Simulation summary

## gaseous acac, name: the neutral radical of the acetylacetonato ligand
ωB97M-V//ωB97X-D3(BJ) results
adiabatic EA: 2.71 eV